Computed values

1. protolytic elimination of CH₄ from B(CH₃)₂(OH) + H₂O to form B(CH₃)(OH)₂ in the gas phase: transition-state theory with Eckart tunneling on PW6B95-D3(BJ)//ωB97X-D3(BJ) (remark: the same calculation in ωB97M-V missed its lab check on rates) log₁₀[k∞(100 °C)/(cm³ molec⁻¹ s⁻¹)] -30.8, log₁₀[k∞(200 °C)/(cm³ molec⁻¹ s⁻¹)] -27.3, log₁₀[k∞(300 °C)/(cm³ molec⁻¹ s⁻¹)] -24.9, log₁₀[k∞(400 °C)/(cm³ molec⁻¹ s⁻¹)] -23.1
2. interstitial O near the interface of amorphous Hf0.5Zr0.5O2 on amorphous SiO2, 1.2 Å into the amorphous Hf0.5Zr0.5O2 from interface 1, bonded to 3 Zr at charge +1, bonded to 3 Zr at charge -2: HSE06 (remark: one site in one model; a metastable level; includes a wider rearrangement of the stack; the defect moves or rebonds away from this site; this method missed its lab check) optical (vertical) transition level ε_opt(-1→-2) with respect to the valence band maximum of amorphous Hf₀.₅Zr₀.₅O₂ 3.21 eV, relaxation energy after the vertical transition from charge -1 to -2 1.93 eV, configuration-coordinate difference ΔQ between the -1 and -2 charge states 6.0 amu^½ Å
3. 3C-GaP, oxygen–oxygen complex (O(P)–O(P)), charge +2, C2v symmetry, local vibrational mode: the highest of 6 found about its light atoms, shared by the defect's O and O: r²SCAN harmonic wavenumber shift Δν̃ of the doubly ¹⁸O-labeled defect relative to the ¹⁶O/¹⁶O defect -22.7 cm-1
4. α-Al2O3 in R-3c, Mo on Al's site, charge -1, spin 1, about C3 symmetry, nucleus: Al with 6 O at 1.80 to 2.00 Å, 3.29 Å from the atom with the most spin, mean of 3 alike: HSE06 (remark: the isotropic part lacks core polarization) isotropic hyperfine parameter a for ²⁷Al 6.55 MHz, ²⁷Al anisotropic hyperfine constant b (A∥ = a + 2b) 0.62 MHz